Calculated properties

LAK on r²SCAN geometries predicts that an O atom (bonded to 3 Ga; 3.74 Å from the defect) at interstitial H (charge +1; as a hydroxyl; nearest metals Ga at 2.4 Å, Ga at 2.4 Å, Ga at 2.5 Å, Ga at 2.9 Å and Zn at 3.1 Å) in gallium zinc oxide (amorphous, 5 Ga per 1 Zn) (remark: such values missed their lab check; a learned potential made the glass) has a NQCC C_Q for ¹⁷O of 5.68 MHz.